crystal & symmetry & system & functional & remark & result \\
\hline
a Ga vacancy near the interface of SiO2 on the polar faces of GaN & - & 3.3 Å into the GaN from interface 1, the Ga face, (0001), of GaN against SiO2, at a site bonded to 4 N & HSE & one site in one model; this method missed its lab check & isotropic part of the 14N hyperfine tensor at the atom with the largest spin, charge state -2 37.7 MHz \\
polar Pca2₁ phase of HfO₂ with 12.5 cat.% Gd and compensating vacancies on 3.12% of O sites & - & polar-phase (111) in-plane lattice, ε_∥ = -2%, this phase in its lowest-energy epitaxial orientation, single quasirandom Hf₂₈Gd₄O₆₂ supercell & r2SCAN+rVV10 & not checked against measurements & energy referenced to the polar Pca21 film -0.1 meV per formula unit \\
In-Ga-Zn oxide (amorphous, 4:1:1 metal atomic ratio) & - & O atom (bonded to 2 In and 2 Zn; 2.97 Å from the defect) at an O vacancy (charge 0; the missing O was bonded to 3 In and 2 Zn; nearest metals In at 1.5 Å, In at 2.3 Å, In at 2.4 Å, Zn at 2.4 Å and Zn at 2.5 Å) & LAK on r2SCAN geometries & such values missed their lab check; a learned potential made the glass & ¹⁷O QCC (C_Q) -1.37 MHz \\
bare Mo(110) surface & - & band of the C-C stretch of CH bonded to two C and Ru (the lower in wavenumber of 2 such; one mode per cell) at the reacting site after the step RuCp2 → Ru(C5H5)* + C5H5*, lateral cell size 1.1 nm² & r2SCAN+rVV10 & the product may have lower forms & mean length of the bonds involved in the stretch 1.423 Å; axial component of the bond's Cartesian interatomic force constant 28.0 eV/Å² \\
GaP & F-43m & recoiling P atom, bonded to 4 Ga, 144-atom cell at 0 K, kicked along [0.75 0.4 1], 54° from pointing at a bonded neighbour, on a line that passes 1.3 Å from the P atom 3.6 Å ahead & r2SCAN molecular dynamics & not checked against measurements; the damage lies in a narrow window, as a stronger kick left none & threshold displacement energy for any permanent damage 13.7 eV; minimum recoil energy to create a vacancy–interstitial pair of either the recoiling atom or another atom 18.0 eV \\
SiH₂I₂_ads → SiH₂I_ads + I_ads on silicon-terminated Mo₅Si₃(110) & - & - & rev-vdW-DF2 & not checked against measurements & ΔE_rxn (species adsorbed separately) -0.87 eV \\
the reaction SiH4* → SiH3* + H* on Si-terminated C54-TiSi2(111) precovered with 3.7 N(CH3)2 per nm² & - & 1.36 nm² cell & RPBE//rev-vdW-DF2 & the barrier may be far too high, as the top wasn't joined to the reactant; any barrier to entering the layer is left out; no saddle, as the path falls straight to the products & maximum energy along the proposed reaction path, relative to the gas-phase reactant 1.28 eV \\
amorphous Ga-Zn-O with Ga:Zn = 1:2 & - & Ga atom (bonded to 4 O; 2.39 Å from the defect) at interstitial H (charge -1; as a hydroxyl; nearest metals Ga at 2.4 Å, Ga at 2.5 Å, Zn at 2.8 Å, Ga at 2.8 Å and Zn at 3.3 Å) & r²SCAN & not checked against measurements; a learned potential made the glass; it may ionize in a larger cell; metals trap two of the electrons, and in HSE06 such forms are almost never as stable as charge +1; includes a lasting rearrangement of the glass; without the cell's charged background, about 0.2 eV higher per unit of positive charge; with the core hole its sign may differ & initial-state Ga 1s core-level binding energy shift relative to the Ga average in the defect-free film 0.07 eV; ΔE_B(Ga 1s, initial state) with respect to the same site in the defect-free cell 0.54 eV \\
a single Ti adatom on bare GaAs(110) & - & - & r2SCAN+rVV10 & this method missed its lab check on barriers; the adatom is metastable, as it's lower once it enters or rearranges the surface; it may sink or react before it hops; it lies within the top layers, so is no ordinary adatom; functionals disagree on its spin & hopping diffusion barrier E_hop along the lowest-barrier direction 0.751 eV; adatom migration barrier for hopping in the second most favourable direction 1.172 eV \\
single-atom Cl adsorbate on the Se face of unsupported Janus 2H MoSSe monolayer & - & - & HSE & such sites, shapes and spins missed their lab check & μ_spin, net, at charge +1 0.0 μB; d_NN(Cl–Se), q = +1 2.16 Å; Cl height above the top atomic layer in charge state +1 1.97 Å; Bader charge of Cl for the defect in charge state +1 -0.27 e; μ_spin, net, at charge 0 1 μB; d_NN(Cl–Se), q = 0 2.55 Å \\
gas-phase ion-pair formation e⁻ + W(O)Et4 → W(O)Et3⁺ + C2H5⁻ + e⁻ & - & - & ωB97M-V//ωB97X-D3(BJ) & not checked against measurements & thermodynamic threshold (T = 0 K) 8.29 eV \\
ligand detachment step from Ru(C₆H₆)(chd)* to chd* + Ru(C₆H₆)* at the Ru(10-11) surface & - & chd: 1,3-cyclohexadiene & r2SCAN+rVV10//rev-vdW-DF2 & the same calculation in rev-vdW-DF2 missed its lab check; the path may rise further; only an estimate, as no saddle converged & activation energy from the adsorbed reactant 1.26 eV; E_TS relative to the gas-phase reactant -1.09 eV \\